Computed values

| Formula | Space group | Case | Theory | Remark | Result |
|---|---|---|---|---|---|
| monoclinic Y$_2$CuAl$_3$ | Cm | - | HSE12s | - | cell volume per atom 21 Å³ per atom |
| trigonal TiSnTaSe$_6$ | P3m1 | +2% biaxial strain in the (10-10) plane, other dimensions held | rev-vdW-DF2 | - | average DOS within approximately ±0.2 eV of the Fermi level 0.379 states/eV per atom |
| rhombohedral LuScSe$_2$ | R3m | - | DFT (PBEsol) | doubtful | intraband plasma energy for polarisation parallel to the basal plane 2.349 eV |
| cubic Fe$_5$Al$_3$ | Im$\bar{3}$m | - | HSE06 hybrid DFT | - | lowest optical phonon frequency at Γ (imaginary shown as negative) -45.18 1/cm |
| tetragonal Cu$_2$InAlS$_4$ | I$\bar{4}$2m | - | DFT-LDA | - | calculated direct band gap 0.386 eV |
| WRu3Cu2 | P4/mmm | - | PET-OMAD-S (machine-learned potential) | - | cell volume per atom 13 Å³ per atom |
| cubic V$_2$MoCr | Fm$\bar{3}$m | +1.5% uniaxial strain along [110] | revTPSS | - | average DOS within approximately ±0.2 eV of the Fermi level 0.831 states/eV per atom; average Fermi velocity 5.128 10⁵ m/s |
| Mg3N2 | P63/mmc | +3% biaxial strain in the (0001) plane | r2SCAN meta-GGA | - | ε$_⊥$ (normal to the (0001) plane) -1.343 % |